Simulation summary

According to HSE06 + transition-state theory with r2SCAN prefactors, an O vacancy in amorphous In-Ga-Zn oxide (In:Ga:Zn = 10:1:1) (remark: a learned potential made the glass; not checked against measurements) has a standard deviation over samples of the activation energy of the defect's diffusivity at charge +2, 100 to 400 °C of 0.25 eV.